First-principles data

HSE06 gives orthorhombic InZn<sub>5</sub>Rh<sub>4</sub>La<sub>2</sub> [Cmmm, #65] (remark: doubtful: the cell and its end members may not have kept one structure) a mixing enthalpy with respect to P6/mmm LaRh<sub>2</sub>Zn<sub>3</sub> and P6/mmm LaRh<sub>2</sub>In<sub>3</sub> of 2.904 meV per atom.

PBEsol predicts that In2CH2 [P-3m1] has a conduction-band effective mass of 0.14 m_0.

PBEsol gives CdHg2Zn3S6 [Pmm2] an incompressibility of 69 GPa.

PET-OMat-S (machine-learned potential) predicts that hexagonal W<sub>2</sub>GeC [P6<sub>3</sub>/mmc, #194] has a stiffness matrix element C44 of 98.37 GPa, a Poisson's ratio ν<sub>H</sub> in the Hill approximation of 0.347, a longitudinal wave velocity of the polycrystalline aggregate of 4.924 km s⁻¹, a polycrystalline transverse sound velocity of 2.382 km s⁻¹ and a Debye temperature (elastic) of 334.3 K.

r2SCAN gives monoclinic Al<sub>2</sub>Au<sub>2</sub>SSe<sub>3</sub> [C2, #5] a directional harmonic mean hole mass ⟨1/m<sub>h</sub>*⟩⁻¹ of 1.068 m_0.

PBEsol predicts that orthorhombic BiAuRb<sub>2</sub> [Cmcm, #63] has an incompressibility of 14 GPa.

SevenNet-0 (machine-learned potential) gives tetragonal AlPd<sub>5</sub>Hf [P4/mmm, #123] a Hill shear modulus of 41.90 GPa, an E<sub>VRH</sub> of 115.6 GPa, a stiffness matrix element C11 of 200.1 GPa, a stiffness matrix element C12 of 140.8 GPa, a stiffness matrix element C13 of 142.2 GPa and a stiffness matrix element C33 of 194.8 GPa.

MS-B86bl gives tetragonal Sn<sub>8</sub>CSi [I-4, #82] (remark: doubtful: it includes the strain energy of another functional's geometry) an E<sub>f</sub> of 0.28 eV atom⁻¹.